According to optB88-vdW, the point defect P_Se in SnHf2S4Se2 [P-3m1, #164] (1/8 substitution) (remark: doubtful: it includes the strain energy of another functional's geometry) has a substitutional energy of 1.44 eV.
At the DFT-PBEsol level, ordered W0.5Mo0.5Si(110) [P4mm, #99] (slab thickness = 8.9 Å) shows an E_vac − E_F of 4.56 eV.
According to DFT (LDA), HfCaN2 [R-3m, #166] has a theoretical band-gap energy of 0.46 eV.
At the HSE12s level, In2MgAs2(10-10) [P63/mmc, #194] (slab thickness = 10.5 Å) shows an E_vac − E_F of 5.03 eV.
According to DFT-r2SCAN, Ru substituting for Al in rhombohedral LaAlO3 [R-3c] (1 in 8) (remark: doubtful: the run may have ended in a false, metastable or unconverged electronic or spin state) has a substitutional energy of 6.90 eV.
At the DFT-r2SCAN level, ZnAuNi2(100) [Pmmn, #59] (slab thickness = 10.6 Å) shows an E_vac − E_F of 5.00 eV.
According to DFT (LDA), GaCoIrSc(110) [F-43m, #216] (slab thickness = 6.4 Å) (remark: doubtful: it includes the strain energy of another functional's geometry) has a surface energy γ of 2.21 J/m^2.
At the DFT-PBEsol level, ordered Mg1.5Zn0.5AgF5 [Cm, #8] shows a total (electronic + ionic) dielectric constant of 6.9.
At the WC level, the point defect Fe_Ni in GaNiRuV [I-4m2, #119] (1/8 substitution) (remark: doubtful: it includes the strain energy of another functional's geometry) shows a substitutional energy of 0.25 eV.
According to DFT-r2SCAN, Al6CuLi3Ni2Y6 [P-6, #174] has an electronic density of states near the Fermi level (within about 0.4 eV) of 0.731 states/eV per atom.
At the B1WC level, PbSnGe6Se6Te2 [Pm, #6] shows a theoretical band-gap energy of 0.71 eV.
At the DFT (LDA) level, the point defect Co_Al (q = 0) (11-fold site) in Al5CoTi [P4/mmm, #123] (28 atoms/cell) shows an electronic density of states near the Fermi level (within about 0.4 eV) of 0.476 states/eV per atom.
At the N12 level, the point defect Si_As in PtNaRbAs2 [Cmcm, #63] (1/16 substitution) shows a substitutional energy of 0.86 eV.
At the DFT-PBEsol level, CuCs2BrCl6(100) [I4/mmm, #139] (slab thickness = 3.7 Å) shows an EA of 5.95 eV.
According to DFT-PBEsol, Al2FeLiO6(010) [C2/m, #12] (slab thickness = 12.6 Å) (remark: not the ground state) has a total magnetic moment per atom of 0.30 μB per atom.
At the DFT-PBEsol level, La substituting for Ca (next to 4 Au and 3 Pt) in Ca2PtAu [Amm2] (1 in 12) shows an electronic density of states near the Fermi level (within about 0.4 eV) of 0.410 states/eV per atom.
At the DFT-r2SCAN level, the point defect Fe_Pd in NiPdPtSc [Pmmm, #47] (1/8 substitution) shows a cell parameter a of 3.815 Å, a lattice parameter b of 3.939 Å, a cell parameter along the c axis of 3.901 Å, an average distance from the dopant site to its 12 nearest neighbors of 2.720 Å and a per-atom volume change ΔV/V_0 of -0.288 %.
According to GW (G₀W₀@r2SCAN), the point defect Fe_In (site 5 of 6) in ordered InP0.625As0.375 [Cm, #8] (1/16 substitution) (remark: doubtful: the step to a band edge, which was taken from another method's bands, may not hold here) has a theoretical largest gap near E_F of 0.740 eV and a theoretical HOMO-LUMO energy gap ΔE_HL of 0.740 eV.
According to PET-OMat-S (machine-learned potential), a neutral N interstitial in Sc3Zr [C2/m] (32-atom cell, Sc-rich) has a formation enthalpy of -3.47 eV.
According to DFT-HSE06, ordered Mg0.25Hg0.75Se0.25Te0.75 [Pmm2, #25] has a directionally averaged hole effective mass (harmonic mean) of 0.376 m_0.
At the PBEsol+D3 level, I substituting for S (site 2 of 3) in Cu3AsS4 [Pmn21] (1 in 16) (remark: doubtful: it includes the strain energy of another functional's geometry) shows a substitutional energy of 0.80 eV.
At the DFT-r2SCAN level, the point defect Si_Cu in tetragonal CuSrO2 (1/8 substitution) shows an electronic density of states near the Fermi level (within about 0.4 eV) of 0.242 states/eV per atom.
According to DFT-r2SCAN, CuZr4Sc [P4/mmm, #123] has an atomic volume of 21.5 A^3/atom.
According to TM, the point defect V_N (q = 0) (site 4 of 7) in Al4Ga4N7P [Cm, #8] (32-atom supercell, referenced to the pure elements) (remark: doubtful: it includes the strain energy of another functional's geometry) has a formation enthalpy of 3.56 eV.
According to DFT (LDA), Ir2Ti3Ge3(10-10) [P-62m, #189] (slab thickness = 6.1 Å) has an E_vac − E_F of 4.79 eV.
At the r2SCAN+D3(BJ) level, ordered BiSe0.75S1.25 [Cm, #8] shows a m_e* of 0.39 m_0.
According to DFT-r2SCAN, Mg substituting for La in LaNi2O4 [C2/c] (1 in 4) has a theoretical HOMO-LUMO energy gap ΔE_HL of 0.000 eV.
At the PET-OMat-S (machine-learned potential) level, the point defect Fe_Cu (q = 0) in Cu2FeSc8 [C2/m, #12] (33-atom supercell, referenced to the pure elements) shows a formation enthalpy of 0.40 eV.
According to DFT-r2SCAN, the point defect V_Ge (q = 0) (site 6 of 11) in ordered Sn0.1875Ge0.6875Si0.125 [P3m1, #156] (48 atoms/cell) (remark: doubtful) has a total spin magnetic moment of the cell of 0.325 Bohr magnetons and a maximum local spin moment of 0.035 Bohr magnetons.
At the rSCAN level, the point defect Ge_Ga (next to 3 As and 1 P) in Al3Ga3P2As4 [Pmm2, #25] (1/6 substitution) (remark: doubtful: it includes the strain energy of another functional's geometry) shows a substitutional energy of 1.79 eV.
At the RPA@r2SCAN level, Cs2Rh2SeS3 [Cm] shows a formation energy referenced to the R-3m phases of CsRhSe2 and CsRhS2 of 1.886 meV/atom.
At the DFT-HSE06 level, the (100) surface of In3Al2N2P3 [Imm2] (3.8 Å film) shows an EA of 3.86 eV.